lithium formate monohydrate (LiCH$_3$O$_3$)
functional: PBE+D3(BJ)
remark: without LO-TO splitting
highest zone-center phonon: 3383 cm⁻¹